Compound, Space group, Case, Method, Remark, Result
Sc5Si2Bi, Fmmm, "neutral Sc on the Bi site (Sc_Bi), 32 atoms per supercell", MS-PBEl, -, N(E) within ~0.4 eV of EF 1.080 states/eV per atom
A15 PtMo3, -, "As dopant on a Pt site (As_Pt), 25% As substitution", r²SCAN, -, N(E) within ~0.4 eV of EF 0.764 states/eV per atom
Sn3NiIr2Sc3, P31m, "neutral Sc on the Ir site (Sc_Ir), 27 atoms per supercell", PBEsol, -, N(E) within ~0.4 eV of EF 0.435 states/eV per atom
MgBa2SbO6, Fm-3m, "P dopant on a Sb site (P_Sb), 1 in every 4 substituted", HSE06, "doubtful: the average over energy may be far from the value at the Fermi level itself, and can even change the other way", N(E) within ~0.4 eV of EF 0.471 states/eV per atom
La3N2S, P-3m1, "neutral S vacancy defect (Vac_S), 24 atoms per supercell", r²SCAN, -, N(E) within ~0.4 eV of EF 0.379 states/eV per atom
BaSrGa2Al2, P4mm, "neutral Ga vacancy (site 1 of 2), 24-atom cell", r²SCAN, -, N(E) within ~0.4 eV of EF 0.413 states/eV per atom
Au2Ba3Ge4, C2/m, "neutral Ge on the Au site (Ge_Au), 27 atoms per supercell", PBEsol, -, N(E) within ~0.4 eV of EF 0.475 states/eV per atom
B1 cadmium selenide, -, "Gd dopant on a Cd site (Gd_Cd), 1 in every 16 substituted", PBEsol, -, N(E) within ~0.4 eV of EF 0.163 states/eV per atom; spin polarisation of the electronic states near the Fermi level -59.09 %; M_tot per cell 7.007 μB; largest local magnetic moment (spin contribution) 6.866 μB
InPd4PtGe, P4/mmm, "Co dopant on a Pt site (Co_Pt), 1 in every 4 substituted", r²SCAN+rVV10, -, N(E) within ~0.4 eV of EF 0.332 states/eV per atom; spin polarisation of the electronic states near the Fermi level -11.32 %; M_tot per cell 2.06 μB; largest local magnetic moment (spin contribution) 2.025 μB
GaTi4Ge7, C2, -, HSE06, -, N(E) within ~0.4 eV of EF 0.212 states/eV per atom
Hf5Ga2Sb, Fmmm, "As substituting for Sb, 1 in 4", HSE06, -, N(E) within ~0.4 eV of EF 0.754 states/eV per atom
Nb3Ti13, Amm2, "Mo dopant on a Ti site (Mo_Ti) (site 1 of 7), 1 in every 26 substituted", PBEsol, -, N(E) within ~0.4 eV of EF 1.512 states/eV per atom
AlPt3Mg2, Cmmm, "Cd dopant on a Mg site (Cd_Mg) (site 3 of 3), 1 in every 12 substituted", HSE06, -, N(E) within ~0.4 eV of EF 0.178 states/eV per atom
Ga6AuCu5Mn6, P-62m, far configuration, LDA, -, N(E) within ~0.4 eV of EF 0.624 states/eV per atom; spin polarisation of the electronic states near the Fermi level -32.20 %; M_tot per cell 33.14 μB; largest local magnetic moment (spin contribution) 2.707 μB
NbRb2Cl6, Fm-3m, -, PBEsol, -, N(E) within ~0.4 eV of EF 0.771 states/eV per atom
BiRh3Mg3, R-3m, "neutral Bi vacancy defect (Vac_Bi), 28 atoms per supercell", OFR2, -, N(E) within ~0.4 eV of EF 0.316 states/eV per atom